First-principles data

1. one added water molecule (whole or as two hydroxyls) in amorphous In-Ga oxide (In:Ga = 1:5), at a site beside a void where it rests at charge 0 as two hydroxyls, with O bonded to Ga at 1.97 Å, Ga at 2.12 Å, and O bonded to Ga at 1.93 Å, In at 2.17 Å: HSE06 hybrid DFT (remark: a learned potential made the glass; not checked against measurements, and a related check on crystals missed; one site in one model) energy change on splitting the molecule into two hydroxyl groups -0.16 eV